Simulation summary

compound	space group	system	theory	remark	result
a free-standing (110) film of 6 cation layers cut from rutile (P42/mnm) TiO2	-	2×1 cell, bare, doped with 1 Al for Ti and 1 interstitial H per 38 Å² cell, dopants in the middle layers	r²SCAN on r²SCAN+rVV10 geometries	not checked against measurements	solution energy (taking up corundum and H2O and giving off rutile TiO2) 0.065 eV per Al; absolute change on doping in the vacuum-level difference between the two faces 0.20 eV
titanium disilicide	Cmcm	N in an interstitial position (N(i)), lowest-energy site, N coordinated by 3 Si and 2 Ti, N from NH3 with H2 as by-product	r²SCAN+rVV10 on rescaled r²SCAN geometries	not checked against measurements	solution energy without ZPE correction 2.02 eV; energy of dissolution (r2SCAN ZPVE included) 1.61 eV
the reaction Ni(acac)2* → Ni(CH3C(O)CC(CH3)O)(acac)* + H* on Al/Ni-terminated NiAl(110) precovered with 1.8 CH3CH(CH2)CH3 per nm²	-	1.64 nm² cell, acac: acetylacetonate	rev-vdW-DF2	this method missed its lab check on clean surfaces' barriers	energy barrier for the surface reaction from the adsorbed initial state 1.87 eV; transition-state destabilisation relative to the clean surface, both energies referenced to the gas (positive = less stable) -0.10 eV
H_i defect in amorphous In-Sn-Zn oxide, cation ratio In:Sn:Zn = 1:1:1	-	total charge +1, hydroxyl with metal–O distances 1.95 Å (Zn), 2.12 Å (In), 2.14 Å (Zn), H lying 1.57 Å from the nearest other O	r²SCAN	a learned potential made the glass; this method's wavenumbers just missed their lab check	harmonic O-H stretching frequency 2731 cm^-1; O–H bond distance 1.015 angstrom; Bader charge on H 0.63 e